r2SCAN+U predicts that FeTiO3 (Immm) has a maximum magnetic moment on an individual atom of 3.71 μ_B, a magnetization of 0.45 T and an energetic preference for ferromagnetism over the lowest-lying alternative ordering of -7 meV per magnetic atom. In the lab, FeTiO3 (ilmenite, R-3) shows an ordered moment of 4 μB (for Fe).
rev-vdW-DF2 gives AgAuBr₄ (P2/c, no. 13) a formation energy per atom of -0.20 eV atom⁻¹.
r2SCAN+rVV10 gives PtC₆BiTe (P3m1, no. 156) a theoretical bandgap of 0.00 eV.
DFT (r2SCAN) gives GaIrO4 (Cmmm) a calculated density of 8.69 g cm⁻³, a formation energy with respect to competing phases of 19 meV/atom, a cohesive energy of 4.88 eV atom⁻¹ and a DOS(EF) of 0.02 per eV per atom.